PtAl2 (space group Fm-3m), substrate-free layer, 0.42 nm thick, parallel to the (110) plane, 2-atomic-layer film with current flowing along [1-10] at 300 K | PBEsol on rescaled r2SCAN geometries (remark: not checked against measurements) | width-normalized ballistic conductance at ΔE_F = -0.2 eV: 4.83 G₀/nm | width-normalized ballistic conductance at ΔE_F = -0.1 eV: 4.55 G₀/nm | width-normalized ballistic conductance at ΔE_F = +0.1 eV: 5.46 G₀/nm | width-normalized ballistic conductance at ΔE_F = +0.2 eV: 4.61 G₀/nm
Ni2Al3 (space group P-3m1), free-standing 0.76 nm thick (10-10) film, 7 atomic layers, both faces Al-terminated, 300 K, current along [1-210] | PBEsol on rescaled r2SCAN geometries (remark: not checked against measurements) | ballistic Landauer conductance per width: 4.57 G₀/nm | ballistic conductance per unit cross-sectional area: 0.464 ×10¹⁵ S/m² | bulk-normalized ballistic conductance per area: 0.779 | conductivity ratio σ/σ_bulk assuming equal, constant relaxation times: 0.618
ScAl (space group Pm-3m), free-standing 0.48 nm thick (110) film, 2 atomic layers, 300 K, current along [001] | PBEsol on rescaled r2SCAN geometries (remark: not checked against measurements) | width-normalized ballistic conductance at ΔE_F = -0.2 eV: 3.10 G₀/nm | width-normalized ballistic conductance at ΔE_F = -0.1 eV: 3.31 G₀/nm | width-normalized ballistic conductance at ΔE_F = +0.1 eV: 4.04 G₀/nm | width-normalized ballistic conductance at ΔE_F = +0.2 eV: 3.87 G₀/nm
Cu2Al3 (space group P-3m1), free-standing 0.82 nm thick (11-20) film, 4 atomic layers, 300 K, current along [0001] | PBEsol on rescaled r2SCAN geometries (remark: not checked against measurements) | ballistic Landauer conductance per width: 5.63 G₀/nm | ballistic conductance per unit cross-sectional area: 0.532 ×10¹⁵ S/m² | bulk-normalized ballistic conductance per area: 0.930 | conductivity ratio σ/σ_bulk assuming equal, constant relaxation times: 0.786
MoP (space group P-6m2), substrate-free layer, 0.65 nm thick, parallel to the (11-20) plane, 4 atomic planes, ordered array of 5.6 O adatoms per nm² on the upper surface, at 300 K, current flow in the [1-100] direction | PBEsol + non-self-consistent spin-orbit coupling on rescaled r2SCAN geometries (remark: not checked against measurements; a lower magnetic state may have been missed; functionals differ widely on its moments) | ballistic Landauer conductance per width: 1.76 G₀/nm | ballistic conductance per unit cross-sectional area: 0.212 ×10¹⁵ S/m² | bulk-normalized ballistic conductance per area: 0.342 | conductivity ratio σ/σ_bulk assuming equal, constant relaxation times: 0.0915 | fraction of the adsorbate-free film's ballistic conductance along the same lattice direction: 0.558
AuAl2 (space group Fm-3m), substrate-free layer, 0.35 nm thick, parallel to the (111) plane, atomic layers: 3, termination: Al on Au (both faces), unrelaxed first interlayer spacing: 0.87 Å, temperature: 300 K, current direction: [1-21] | PBEsol on rescaled r2SCAN geometries (remark: not checked against measurements) | ballistic Landauer conductance per width: 4.48 G₀/nm | ballistic conductance per unit cross-sectional area: 1.00 ×10¹⁵ S/m² | bulk-normalized ballistic conductance per area: 1.34 | conductivity ratio σ/σ_bulk assuming equal, constant relaxation times: 1.33
CoSi (space group P213), substrate-free layer, 0.66 nm thick, parallel to the (100) plane, 12 atomic planes, top and bottom Co/Si-terminated and truncated 0.87 Å above the next Co/Si plane, ordered Cl adatoms on the top face at a coverage of 5.2 nm⁻², 300 K, in-plane transport along the less conducting <100> axis | r²SCAN (remark: not checked against measurements; a lower magnetic state may have been missed; magnetic here, unlike the bulk, perhaps spuriously; functionals differ widely on its moments; very sensitive to the Fermi level) | width-normalized ballistic conductance at ΔE_F = -0.2 eV: 1.53 G₀/nm | width-normalized ballistic conductance at ΔE_F = -0.1 eV: 1.17 G₀/nm | width-normalized ballistic conductance at ΔE_F = +0.1 eV: 2.00 G₀/nm | width-normalized ballistic conductance at ΔE_F = +0.2 eV: 2.38 G₀/nm
HfN (space group Fm-3m), free-standing 0.45 nm thick (100) film, 2 atomic layers, 300 K, current along [001] | r²SCAN (remark: not checked against measurements) | width-normalized ballistic conductance at ΔE_F = -0.2 eV: 6.63 G₀/nm | width-normalized ballistic conductance at ΔE_F = -0.1 eV: 7.14 G₀/nm | width-normalized ballistic conductance at ΔE_F = +0.1 eV: 6.89 G₀/nm | width-normalized ballistic conductance at ΔE_F = +0.2 eV: 6.82 G₀/nm
Ag (space group Fm-3m), substrate-free layer, 1.19 nm thick, parallel to the (111) plane, 5 atomic planes, ordered array of 6.9 O adatoms per nm² on the upper surface, at 300 K, current flow in the [1-21] direction | r²SCAN (remark: not checked against measurements; magnetic here, unlike the bulk, perhaps spuriously) | width-normalized ballistic conductance at ΔE_F = -0.2 eV: 9.23 G₀/nm | width-normalized ballistic conductance at ΔE_F = -0.1 eV: 9.76 G₀/nm | width-normalized ballistic conductance at ΔE_F = +0.1 eV: 10.6 G₀/nm | width-normalized ballistic conductance at ΔE_F = +0.2 eV: 10.3 G₀/nm
HfSi2 (space group Cmcm), substrate-free layer, 1.09 nm thick, parallel to the (001) plane, 6-atomic-layer film with current flowing along [100] at 300 K | r²SCAN (remark: not checked against measurements) | width-normalized ballistic conductance at ΔE_F = -0.2 eV: 5.95 G₀/nm | width-normalized ballistic conductance at ΔE_F = -0.1 eV: 5.42 G₀/nm | width-normalized ballistic conductance at ΔE_F = +0.1 eV: 5.42 G₀/nm | width-normalized ballistic conductance at ΔE_F = +0.2 eV: 5.01 G₀/nm
PtAl (space group P213), substrate-free layer, 4.88 nm thick, parallel to the (100) plane, 40 atomic layers, both surfaces Al/Pt-terminated and cut 0.92 Å above the next Al/Pt plane, T = 300 K, transport along the lower-conductivity in-plane <100> direction | PBEsol on rescaled r2SCAN geometries (remark: not checked against measurements) | ballistic Landauer conductance per width: 10.3 G₀/nm | ballistic conductance per unit cross-sectional area: 0.163 ×10¹⁵ S/m² | bulk-normalized ballistic conductance per area: 0.782 | conductivity ratio σ/σ_bulk assuming equal, constant relaxation times: 0.745
Ir (space group Fm-3m), substrate-free layer, 3.11 nm thick, parallel to the (111) plane, 14 atomic planes, ordered array of 7.8 N adatoms per nm² on the upper surface, at 300 K, current flow in the [10-1] direction | RPBE on rescaled r2SCAN geometries (remark: not checked against measurements) | width-normalized ballistic conductance at ΔE_F = -0.2 eV: 58.3 G₀/nm | width-normalized ballistic conductance at ΔE_F = -0.1 eV: 59.2 G₀/nm | width-normalized ballistic conductance at ΔE_F = +0.1 eV: 57.0 G₀/nm | width-normalized ballistic conductance at ΔE_F = +0.2 eV: 56.8 G₀/nm